| compound | space group | functional | remark | volume [Å³/atom] |
|---|---|---|---|---|
| Cd6Co | R-3 | HSE12s | doubtful | 20.7 |